Calculated properties

a shorted capacitor of polar (Pca21) Hf0.5Zr0.5O2 (001) between W(110) electrodes (8 cation planes thick, ordered alloy, bcc W strained to fit the film, abrupt single-domain model, polarization counted from cubic fluorite, with 1/6 O removed for each outermost cation at its top interface, at the top electrode) was studied in r²SCAN+rVV10 (remark: this method missed its lab check; includes any change in the interface's bonding), where its ferroelectric modulation of the electron barrier height (polarisation away from minus towards the electrode) equals -0.18 eV, its Φn(P away from electrode) − Φn(P toward electrode), scaled to a thick film equals -0.17 eV and its eff. screening length equals -0.014 angstrom.

Within PBEsol on r²SCAN+rVV10 geometries, a shorted capacitor of wurtzite Al0.67Sc0.33N (0001) between Pt(111) electrodes (8 cation planes thick, ordered alloy with zigzag chains of the rarer cation, fcc Pt strained to fit the film, abrupt single-domain model, with Si in place of all the outermost cations at its top interface, at the top electrode) (remark: the same calculation in r2SCAN+rVV10 missed its lab check; an electrode reconstructed; includes any change in the interface's bonding) is found to have a ferroelectric modulation of the electron barrier height (polarisation away from minus towards the electrode) of -0.66 eV.

Within LDA on r²SCAN+rVV10 geometries, an orthorhombic (Pca2_1) Hf0.5Zr0.5O2(111) ferroelectric capacitor with Ru(0001) electrodes at zero bias (6 cation planes thick, ordered alloy, hcp Ru strained to fit the film, abrupt single-domain model, polarization counted from cubic fluorite, with Y in place of all the outermost cations and 1/2 O removed for each outermost cation at its top interface, at the bottom electrode) (remark: the same calculation in r2SCAN+rVV10 missed its lab check; includes any change in the interface's bonding) is found to have a ferroelectric modulation of the electron barrier height (polarisation away from minus towards the electrode) of -0.20 eV.